Ni2 Pd3 [C2/m, No. 12], element: Ni
functional: r2SCAN, with a core hole
site-averaged nickel 2p3/2 XPS binding energy calculated with a core hole: 851.56 eV
maximum Ni 2p3/2 BE difference between sites: 0.00 eV